Compound  Space group  System  Functional  Remark  Formation energy [eV/atom]
PdPtSi2  Pmc2_1  -  DFT (LDA)  doubtful: it includes the strain energy of another functional's geometry  -0.67
CoNiSi2  P21  -  DFT-PBE  -  -0.52
Ge2Hf3O16Si2Sn  Pmm2  -  vdW-DF-cx  doubtful: it includes the strain energy of another functional's geometry  -2.67
STa3Te5  -  2D sheet  PET-MAD-S 1.6 (machine-learned potential)  -  -0.53
S4Sn3Te2  P3m1  -  PBE+D3(BJ)  -  -0.34
Li2Sr6SbAsO12  R-3  -  PBEsol+D3  doubtful: it includes the strain energy of another functional's geometry  -2.61
AgBi2S3Br  P21/m  -  PBE+D3(BJ)  doubtful: it includes the strain energy of another functional's geometry  -0.53
AgGeZr  I4/mmm  -  DFT-PBEsol  -  -0.57
S4SnTa  P2/m  2D sheet, 1-layer  PBE+D3(BJ)  -  -0.71
MnVAlB2  C2/m  -  MACE-MPA-0 (machine-learned potential)  -  -0.56
CoNi3Si8  Pmmm  -  LAK  doubtful: it includes the strain energy of another functional's geometry  -0.22
Ti2CTe2  I4/mmm  sheet, 1 layer  rVV10  -  -0.34
FeO6Pb2Ta  Fm-3m  -  DFT (r2SCAN)  not the ground state; doubtful: it includes the strain energy of another functional's geometry  -2.04
ilmenite-type AsLiO3  -  -  DFT-PBEsol  -  -1.69
CGe5Si5Sn  Pm  -  DFT-PBE  -  0.22
SrPdPt4  P-6m2  -  DFT-PBE  -  -0.53